DFT results

1. Rh3Co7(1 1 0) surface [#38], film 7.8 angstroms in thickness: HISS density of states within about 0.2 eV of the Fermi level 0.226 states/eV per atom, spin polarisation near the Fermi level 7.52 %, largest spin moment on one atom 2.321 μB
2. Ti5CuAl4(1 0 1) surface [#123], film 5.5 angstroms in thickness: DFT-PBEsol density of states within about 0.2 eV of the Fermi level 1.426 states/eV per atom
3. Ti2Co3Ge(10-10) surface [#194], film 8.3 angstroms in thickness: DFT-PBEsol density of states within about 0.2 eV of the Fermi level 1.213 states/eV per atom
4. PtB [I4/mmm], (100) surface, 3.8 Å film: DFT-PBEsol (remark: doubtful) density of states within about 0.2 eV of the Fermi level 0.471 states/eV per atom
5. FePt4Zn [#123]: DFT-HSE06 density of states within about 0.2 eV of the Fermi level 0.345 states/eV per atom, spin polarisation near the Fermi level -19.18 %, largest spin moment on one atom 3.669 μB
6. Fe4IrAl5(1 1 0) surface [#123], film 8.2 angstroms in thickness: HISS density of states within about 0.2 eV of the Fermi level 0.164 states/eV per atom, spin polarisation near the Fermi level 39.48 %, largest spin moment on one atom 3.052 μB
7. La2PdAgGe2(11-20) surface [#187], film 11.0 angstroms in thickness: r2SCAN+D3(BJ)+SOC density of states within about 0.2 eV of the Fermi level 0.679 states/eV per atom
8. Ti3Ta(1 0 0) surface [#44], film 5.6 angstroms in thickness: DFT-PBEsol density of states within about 0.2 eV of the Fermi level 1.684 states/eV per atom